Computed values

At the HSE06 hybrid DFT level, Zr2ON2 [Pnma] shows a calculated minimum direct band gap of 0.73 eV, a calculated fundamental gap including spin–orbit effects of 0.73 eV and a calculated lowest direct bandgap including spin-orbit interaction of 0.73 eV.
According to HSE06 hybrid DFT, Na2UTiN4 [P2/m] has a calculated minimum direct band gap of 1.99 eV, a calculated fundamental gap including spin–orbit effects of 1.57 eV and a calculated lowest direct bandgap including spin-orbit interaction of 1.99 eV.
At the HSE06 hybrid DFT level, NaInBr4 [P2_12_12_1] shows a calculated minimum direct band gap of 3.93 eV, a calculated fundamental gap including spin–orbit effects of 3.79 eV and a calculated lowest direct bandgap including spin-orbit interaction of 3.79 eV.
According to GW (G0W0@r2SCAN+U), iridium tetrafluoride (IrF4) [Fdd2] has a calculated minimum direct band gap of 3.72 eV, an energy separation between the spin-up and spin-down valence band maxima of 0.25 eV, an energy separation between the spin-up and spin-down conduction band minima of 1.84 eV, a quasi-particle pole strength at the valence band top of 0.77 and a spectral weight of the quasiparticle peak at the CBM of 0.78.